Compound; Space group; System; Method; Remark; Result
wurtzite GaN; P63mc; B on Ga's site next to interstitial N, charge +3, atom: Ga with 4 N at 1.90 to 2.45 Å, 3.3 Å from the defect; r2SCAN meta-GGA; -; "Ga Bader charge q (ground state) 1.57 e; Ga Bader charge variation ΔQ with respect to the perfect lattice -0.04 e"
aqueous conversion of [Fe(C2H4NO2)(OH)(H2O)3] (octahedral, quintet, ligand bound by 1 amine N and 1 carboxyl O) to [Fe(C2H4NO2)(OH)(H2O)2] (trigonal bipyramidal, quintet, ligand bound by 1 amine N and 1 carboxyl O); -; "balanced by liquid water; ligand, in any protonation state: glycinate"; LC-ωPBE-D3(BJ)/SMD//B3LYP-D4 with no outer waters; not checked against measurements; standard Gibbs energy difference (products − reactants) at 25 °C -8.4 kJ mol⁻¹
rutile SnO2; P42/mnm; C on O's site, charge -1, 1 unpaired electron, no free-carrier scattering, 1e20 defects/cm³, averaged over directions; HSE06 (partly with r2SCAN force constants) + T-matrix and Boltzmann transport; "the same calculation in r2SCAN missed its lab check on dopants that give free carriers; the defect's scattering is probably a little low; leaves out scattering by the defect's spin or reorientation"; κ_lat at 300 K with the defect modeled as a pure force-constant perturbation 43.3 W/m·K
ferroelectric orthorhombic HfO2; -; pair made of the H interstitial and Hf-site Ti (H_{i}–Ti_{Hf}), charge 0, C1 symmetry, local vibrational mode: the 2nd highest of 3, a bend or wag of H across its bond to O; r2SCAN meta-GGA; -; ¹⁶O → ¹⁸O isotope shift of the harmonic frequency for an O atom 0.97 Å from the defect H atom -1.1 cm^-1